Calculated properties

NbMoGa10 (R-3)
functional: SevenNet-0 (machine-learned potential)
remark: without LO-TO splitting
highest phonon wavenumber at q = 0 (without LO–TO splitting): 196 cm-1

orthorhombic Al6NbTa (Cmmm, No. 65)
functional: PBE
remark: doubtful: it includes the strain energy of another functional's geometry
enthalpy of formation: -0.37 eV per atom

tetragonal V8CN (P4/mmm, No. 123), pressure: 6 GPa
functional: PBE
dilatation ΔV/V: -2.562 %

sulvanite Cu3VS4 (P-43m)
functional: r²SCAN
orientationally averaged electronic relative permittivity εr,∞: 7.034
zero-frequency electronic refractive index (directional average): 2.652
ne − no: 0.000

cubic LuAgK2Cl6 (Fm-3m, No. 225)
functional: r²SCAN
enthalpy of formation: -2.06 eV per atom

rhombohedral SnSi7 (R3, No. 146), ε_biax = -1.5% in the (11-20) plane
functional: PBEsol
volume per atom: 18.8 Å3/atom

IrMoO5 (Amm2), -0.8% biaxial strain in the (001) plane
functional: PBEsol
volume per atom: 12.8 Å3/atom

orthorhombic Zr3GeO8 (Pmmm, No. 47)
functional: r²SCAN
calculated direct band gap: 1.585 eV